La3Mg3AuTl2 in #189
functional: DFT-r2SCAN
Mg–Au nearest-neighbor distance: 2.96 Å
Mg–Tl nearest-neighbor distance: 3.08 Å
La–Au nearest-neighbor distance: 3.18 Å

Ti6Ru7Al16 in #225
functional: DFT-r2SCAN
principal component of the electric field gradient at the titanium site: 5.19 ×10²¹ V/m²
EFG asymmetry parameter η at the Ti site: 0.00
absolute value of the nuclear quadrupole coupling constant of titanium: 31.0 MHz
highest Ti NQR frequency: 6.64 MHz

Ag3InCl7 in #8
functional: r2SCAN+rVV10
atomic volume: 25 Å3/atom

alpha-Dy
functional: DFT-r2SCAN
Dy 5d orbital occupancy per atom: 2.1
mean energy of the filled dysprosium 5d states measured from the Fermi level: -1.03 eV

Ti2VTe4 in C2/m
functional: r2SCAN+rVV10
atomic volume: 24 Å3/atom

VHBrCl6 in #1
functional: r2SCAN+rVV10
formation energy relative to the convex hull: 54 meV atom⁻¹
cohesive energy per atom: 2.78 eV/atom
ρ: 2.50 g/cm3

ordered CsI0.8Cl0.2 in #71
functional: r2SCAN shifted to the HSE06 gap with spin–orbit coupling
static refractive index n(0): 1.68
ion-clamped dielectric constant: 2.83
real part of the complex refractive index at 589 nm: 1.72
static electronic birefringence: 0.005
birefringence Δn at 589 nm: 0.006
Abbe number V_d: 28

La2Au3As3 in #193
functional: r2SCAN+rVV10
real part of the dielectric constant at a wavelength of 633 nm: 14
imaginary dielectric function ε_2(633 nm): 23

MoSi in #63
functional: DFT-r2SCAN
Im ε_inter at ħω = 3 eV: 12
Im ε_inter at ħω = 5 eV: 14

RbNaO in #129
functional: r2SCAN shifted to the HSE06 gap
ordinary-ray index of refraction at a wavelength of 589 nm: 1.77
refractive index n_c at 589 nm: 1.79

AuCu3-type PrSn3
functional: DFT-r2SCAN
average Pr Bader charge: 1.37 e
average Sn Bader charge: -0.46 e

Ba2GeSe4 in #11
functional: r2SCAN+rVV10
average Ba Bader charge: 1.48 e
average Ge Bader charge: 1.01 e
average Se Bader charge: -0.99 e

BaNb4O6 in #123
functional: DFT-r2SCAN
CIE L*: 71
CIE 1976 a* coordinate: -2
CIE 1976 b* coordinate: 12
C* (CIELAB color): 13

La2NiGeO6 in #14
functional: DFT-HSE06
calculated smallest direct gap: 4.76 eV

Tl3CePu2S6 in #12
functional: r2SCAN+rVV10 shifted to the HSE06 gap
refractive index at 589 nm approximately along c*: 2.48
refractive index n at 4° from [100] (λ = 589 nm): 2.59
index of refraction for b-polarized light (589 nm): 2.65

Na2PuSbS4 in #10
functional: DFT-HSE06
calculated band gap: 1.8 eV

NbFeRuAl in #216
functional: DFT-r2SCAN
bulk elastic modulus: 235 GPa

Sc3CoSi3 in #12
functional: DFT-r2SCAN
elastic constant C46: 1.0 GPa

Y4Zr3O12 in #2
functional: DFT-r2SCAN
atomic volume: 13 Å3/atom

Ba2SeF2 in #70
functional: r2SCAN+rVV10
b-axis hole effective mass: 0.66 m₀
hole effective mass along a: 1.3 m₀
m_h* along c: 5.3 m₀

Pd8SbTe2 in #12
functional: DFT-r2SCAN
Pd 4d orbital occupancy per atom: 9.4
mean energy of the filled palladium 4d states measured from the Fermi level: -2.91 eV
Sb 5s orbital occupancy per atom: 1.5
mean energy of the filled antimony 5s states measured from the Fermi level: -10.57 eV
Sb 5p orbital occupancy per atom: 3.2
mean energy of the filled antimony 5p states measured from the Fermi level: -4.53 eV

W2RuIr in #51
functional: DFT-r2SCAN
position of the reflectivity dip: 570 nm
reflectivity at the dip wavelength: 57 %

CeUZn2Sb2O2 in #99
functional: DFT-r2SCAN
plasma energy: 0.66 eV
√⟨v_F²⟩: 2.31 ×10⁵ m/s
electrical resistivity times electron MFP: 333 ×10⁻¹⁶ Ω m²
ħω_p,min: 0.23 eV
maximum plasma frequency: 0.80 eV
product of bulk resistivity and mean free path (ρ_0λ) along the optimal axis: 245 ×10⁻¹⁶ Ω m²

FeIr in #8
functional: DFT-r2SCAN
elastic constant C44: 112 GPa
elastic constant C55: 119 GPa
elastic constant C66: 89.5 GPa
elastic constant C15: -26.7 GPa
elastic constant C25: 32.4 GPa
elastic constant C35: 17.0 GPa